Calculated properties

When YInSe3 [Pnma] is calculated with derived from HSE06, and from the study of doping limits (r2SCAN+rVV10, against HSE06's band edges), the width of the Fermi-level window between the doping limits is 1.31 eV.
When BaLa2O2 [I4/mmm] is calculated with r²SCAN, the D<sub>calc</sub> is 4.37 g cm⁻³, the signed distance to the hull of all other phases (positive above) is 28 meV/atom, the cohesive energy is 5.54 eV atom⁻¹ and the N(E<sub>F</sub>) is 0.48 per eV per atom.
We ran r2SCAN with the RPA's correction on a neutral missing N atom in Ca<sub>3</sub>BN<sub>3</sub> [#123] and found that its RPA-corrected E<sub>f</sub>(V_N) is 2.99 eV.
We ran r²SCAN on Cs<sub>2</sub>K<sub>4</sub>Zn<sub>2</sub>O<sub>5</sub> [#12] and found that its mean atomic volume is 21.0 Å^3/atom.